{"compound": "Pb3Sn2S2Te3", "space_group": "Cm", "system": "(010) surface, 8.7 Å film", "method": "TASK", "E_vac − E_CBM [eV]": 2.99}
{"compound": "HfGeSi2O8", "space_group": "Cmm2", "system": "(100) surface, 9.2 Å film", "method": "TM", "E_vac − E_CBM [eV]": 5.60}
{"compound": "ZrSnS₂Se₂", "space_group": "Pmn2₁", "system": "two-dimensional (2D) nanosheet, 3 monolayers", "method": "r2SCAN+D3(BJ)", "E_vac − E_CBM [eV]": 6.12}
{"compound": "Pb₂CdO₂Cl₂", "space_group": "C2/m", "system": "two-dimensional (2D) nanosheet, 2 monolayers", "method": "LAK", "E_vac − E_CBM [eV]": 2.81}
{"compound": "ScInS₃", "system": "two-dimensional (2D) nanosheet", "method": "SCAN", "E_vac − E_CBM [eV]": 4.51}
{"compound": "(010) CdGePAs surface", "space_group": "Cc", "system": "t_film = 16.5 Å", "method": "DFT (PBEsol)", "E_vac − E_CBM [eV]": 4.46}
{"compound": "(010) RbCl₂F surface", "space_group": "Cm", "system": "t_film = 4.6 Å", "method": "DFT (LDA)", "E_vac − E_CBM [eV]": 3.80}
{"compound": "(100) Fr₂AsOF₅ surface", "space_group": "I4mm", "system": "t_film = 6.4 Å", "method": "SCAN", "E_vac − E_CBM [eV]": 1.80}
{"compound": "(010) SrAgVTe₃ surface", "space_group": "P2₁/m", "system": "t_film = 8.4 Å", "method": "DFT (PBEsol)", "E_vac − E_CBM [eV]": 4.10}
{"compound": "Mo3S2Se4", "space_group": "Cm", "system": "sheet, 2 layers", "method": "r2SCAN+D3(BJ)", "remark": "doubtful", "E_vac − E_CBM [eV]": 3.88}
{"compound": "(001) KTlCdSnTe₄ surface", "space_group": "I222", "system": "t_film = 12.7 Å", "method": "MS1", "E_vac − E_CBM [eV]": 4.13}
{"compound": "ordered Hf₀.₈Zr₀.₂Se₂", "space_group": "C2/m", "system": "two-dimensional (2D) nanosheet, 1L nanosheet", "method": "MS2", "E_vac − E_CBM [eV]": 5.04}
{"compound": "(010) Mg₂Cd₃S₄Se surface", "space_group": "Imm2", "system": "t_film = 8.2 Å", "method": "HSE03", "E_vac − E_CBM [eV]": 3.70}
{"compound": "(11-20) NaNiO₆I surface", "space_group": "P312", "system": "t_film = 9.9 Å", "method": "HISS", "E_vac − E_CBM [eV]": 6.10}
{"compound": "(11-20) MgPb₄S₂Se₃ surface", "space_group": "R3m", "system": "t_film = 6.2 Å", "method": "vdW-DF2", "remark": "doubtful: the cells may differ in a second way, such as a distortion that only some of them made, so their differences needn't come from the stated change", "E_vac − E_CBM [eV]": 4.20}
{"compound": "Hf3TiS3Se5", "space_group": "Pm", "system": "sheet, 1 layer", "method": "r2SCAN+rVV10", "E_vac − E_CBM [eV]": 5.43}
{"compound": "Li3BrI2", "space_group": "Imm2", "system": "(100) surface, 10.9 Å film", "method": "DFT (PBEsol)", "E_vac − E_CBM [eV]": 2.15}
{"compound": "(010) Ba₂Au₂Sn surface", "space_group": "Immm", "system": "t_film = 6.4 Å", "method": "r2SCAN+SOC", "E_vac − E_CBM [eV]": 2.75}
{"compound": "(100) In₄GaP₄As surface", "space_group": "I-4m2", "system": "t_film = 4.1 Å", "method": "DFT (PBEsol)", "E_vac − E_CBM [eV]": 3.96}
{"compound": "(010) Rb₂LiAs surface", "space_group": "Cmcm", "system": "t_film = 20.5 Å", "method": "DFT (r2SCAN)", "E_vac − E_CBM [eV]": 2.50}
{"compound": "(010) InAlPAs surface", "space_group": "Pmm2", "system": "t_film = 10.2 Å", "method": "DFT (r2SCAN)", "E_vac − E_CBM [eV]": 4.23}
{"compound": "(100) Cd₆SSe₄Te surface", "space_group": "C2", "system": "t_film = 19.4 Å", "method": "DFT (PBEsol)", "E_vac − E_CBM [eV]": 4.65}
{"compound": "MgPbSSe", "space_group": "P-6m2", "system": "(11-20) surface, 6.0 Å film", "method": "HISS", "E_vac − E_CBM [eV]": 4.15}
{"compound": "(101) CaCoF₄ surface", "space_group": "I4₁/a", "system": "t_film = 9.4 Å", "method": "DFT (r2SCAN)", "E_vac − E_CBM [eV]": 2.29}